First-principles data

Within PET-OMat-S (machine-learned potential), Zr6CoAl2 [P-62m, #189] (uniaxial strain ε = +1.5% along [11-20]) is found to have a strain energy E_s of 1.543 meV/atom and a uniaxial normal stress (compression negative) of 1.645 GPa.
Mg2ZnO3 [I4/mmm, #139] (+4.5% [001]/[110] shear strain) was studied in rigid-ion Morse (force field), where its strain energy E_s equals 6.574 meV/atom and its stress in shear equals 5.004 GPa.
ordered In0.75Ga0.25N [P-43m, #215] (+1.5% biaxial strain parallel to (001)) was studied in GGA-PBEsol, where its strain energy E_s equals 2.825 meV/atom and its avg. in-plane stress (+ = tension) equals 2.195 GPa.
Within Stillinger-Weber (force field), Hg3SSeTe [P3m1, #156] (-0.8% biaxial strain parallel to (0001)) is found to have a strain energy E_s of 0.846 meV/atom and an avg. in-plane stress (+ = tension) of -0.596 GPa.
BaSrTi2O6 (BST50) [P4/mmm, #123] (ε_biax = +2.4% in the (100) plane, all other strains zero) was studied in rigid-ion Morse (force field), where its strain energy E_s equals 15.03 meV/atom and its avg. in-plane stress (+ = tension) equals 7.544 GPa.
Within MEAM (force field), MnFeNi [Cm, #8] (uniaxial strain ε = -0.75% along [010]) is found to have a strain energy E_s of 0.356 meV/atom and a uniaxial normal stress (compression negative) of -1.332 GPa.
MnFeCo2 [P4mm, #99] (uniaxial strain ε = -1% along [100]) was studied in PET-OMat-S (machine-learned potential), where its strain energy E_s equals 0.727 meV/atom and its uniaxial normal stress (compression negative) equals -2.602 GPa.
N-phase sodium niobate (+0.8% biaxial strain parallel to (0001)) was studied in PET-OMat-S (machine-learned potential), where its strain energy E_s equals 1.108 meV/atom and its avg. in-plane stress (+ = tension) equals 1.694 GPa.
Within CHGNet 0.3.0 (machine-learned potential), NiPd [P-3m1, #164] (uniaxial strain ε = -0.5% along [11-20]) is found to have a strain energy E_s of 0.122 meV/atom and a uniaxial normal stress (compression negative) of -0.643 GPa.
CaSrTi2O6 [P4mm, #99] (-3% biaxial strain parallel to (001)) was studied in MACE-MPA-0 (machine-learned potential), where its strain energy E_s equals 6.602 meV/atom and its avg. in-plane stress (+ = tension) equals -0.689 GPa.
Within r²SCAN, SrCeO3 (strontium cerate) [P3m1, #156] (-4.5% biaxial strain parallel to (0001)) is found to have a strain energy E_s of 53.32 meV/atom and an avg. in-plane stress (+ = tension) of -13.13 GPa.
calcite-type indium borate [R-3c, #167] (-0.5% biaxial strain parallel to (0001)) was studied in GGA-PBEsol, where its strain energy E_s equals 0.601 meV/atom and its avg. in-plane stress (+ = tension) equals -1.604 GPa.
Within GGA-PBEsol, a free-standing 2D crystal of HfSn2S5Se (isotropic in-plane strain of -1.5%) is found to have a strain energy E_s of 5.331 meV/atom and a mean in-plane 2D stress (positive = tensile) of -1.398 N/m.
Within GFN1-xTB (tight binding), SnGeSi3 [R3m] (+2% biaxial strain in the (0001) plane) is found to have a strain energy E_s of 6.609 meV/atom and an avg. in-plane stress (+ = tension) of 2.231 GPa.
Within rigid-ion Morse (force field), MgO (magnesium oxide) (-1.2% biaxial strain parallel to (001)) is found to have a strain energy E_s of 2.941 meV/atom and an avg. in-plane stress (+ = tension) of -4.249 GPa.
Within GGA-PBE, Ga5AlAs6 [C222, #21] (+1% biaxial strain parallel to (001)) is found to have a strain energy E_s of 1.509 meV/atom and an avg. in-plane stress (+ = tension) of 1.023 GPa.
α-gallium arsenate (ε_biax = +3% in the (11-20) plane, all other strains zero) was studied in GGA-PBE, where its strain energy E_s equals 6.086 meV/atom and its avg. in-plane stress (+ = tension) equals 2.446 GPa.
Within GGA-PBE, Co2Au2In3Al3 [Pm] (-1.2% biaxial strain in the (001) plane) is found to have a strain energy E_s of 2.627 meV/atom and an avg. in-plane stress (+ = tension) of -1.760 GPa.
Within GGA-PBE, BiCuSeO [P4/nmm] (-1.6% uniaxial strain along [100]) is found to have a strain energy E_s of 1.586 meV/atom.
Ga2AlP2As [P3m1, #156] (+2% [1-100] uniaxial strain, lateral dimensions fixed) was studied in GGA-PBE, where its strain energy E_s equals 3.621 meV/atom and its uniaxial normal stress (compression negative) equals 2.689 GPa.
Within PET-MAD-S 1.6 (machine-learned potential), BaGa2H2 [P-3m1, #164] (uniaxial strain ε = -1.5% along [0001]) is found to have a strain energy E_s of 0.648 meV/atom and a uniaxial normal stress (compression negative) of -0.820 GPa.
A free-standing 2D crystal of PdTaNbS6 (uniaxially strained by +1.5% along a shortest lattice vector) was studied in PET-MAD-S 1.6 (machine-learned potential), where its strain energy E_s equals 2.161 meV/atom and its σ_2D (uniaxial, tensile positive) equals 1.371 N/m.
In3Ga2AlN6 [P3m1, #156] (+3% [11-20] uniaxial strain, lateral dimensions fixed) was studied in PET-OMat-S (machine-learned potential), where its strain energy E_s equals 8.739 meV/atom and its uniaxial normal stress (compression negative) equals 6.630 GPa.
Within GGA-PBEsol, Ruddlesden-Popper Sr2SnO4 [I4/mmm] (-1.6% biaxial strain in the (110) plane) is found to have a strain energy E_s of 5.982 meV/atom and an avg. in-plane stress (+ = tension) of -3.954 GPa.
Cs2TaNbO6 [Pmm2, #25] (-2.4% biaxial strain parallel to (001)) was studied in WC, where its strain energy E_s equals 11.53 meV/atom and its avg. in-plane stress (+ = tension) equals -4.420 GPa.
RbNbF3 [Pm-3m, #221] (+2.4% [110] uniaxial strain, lateral dimensions fixed) was studied in CHGNet 0.3.0 (machine-learned potential), where its strain energy E_s equals 2.892 meV/atom and its uniaxial normal stress (compression negative) equals 2.312 GPa.
Within PET-OMat-S (machine-learned potential), HfAl [P-6m2] (-2% uniaxial strain along [1-100]) is found to have a strain energy E_s of 2.156 meV/atom and a uniaxial normal stress (compression negative) of -1.790 GPa.
AlWMo2 [P2/m, #10] (-0.8% biaxial strain parallel to (100)) was studied in EAM (force field), where its strain energy E_s equals 2.217 meV/atom and its avg. in-plane stress (+ = tension) equals -2.731 GPa.
Within GGA-PBE, Cs2Au2I3Cl3 [Fmm2] (-1.2% uniaxial strain along [001]) is found to have a strain energy E_s of 0.307 meV/atom and a uniaxial normal stress (compression negative) of -0.211 GPa.
Within GGA-PBE, alpha-lithium aluminate (uniaxial strain ε = -1% along [0001]) is found to have a strain energy E_s of 0.787 meV/atom and a uniaxial normal stress (compression negative) of -2.539 GPa.
Within SevenNet-0+D3(BJ) (machine-learned potential), Ba2AlTaO6 [P4/mmm] (+1.8% shear strain between [100] and [001]) is found to have a strain energy E_s of 1.475 meV/atom and a stress in shear of 2.022 GPa.
ceria (CeO2) (+1% biaxial strain parallel to (111)) was studied in GGA-PBEsol, where its strain energy E_s equals 1.765 meV/atom and its avg. in-plane stress (+ = tension) equals 2.406 GPa.